DFT results

At the r²SCAN level, ScTaO4 in I-4m2, #119 shows a pressure coefficient of the highest zone-center phonon frequency of 2.73 cm⁻¹ per GPa, a Grüneisen constant of the highest-wavenumber vibration at the Brillouin zone centre of 0.69, a pressure slope dν/dP of the highest-wavenumber Raman band of 2.73 cm⁻¹ per GPa, a minimum Grüneisen parameter of zone-center modes above 50 cm⁻¹ of -1.84, a bulk modulus under hydrostatic pressure of 173 GPa and an ω_max(Γ) without LO-TO splitting of 685 cm⁻¹.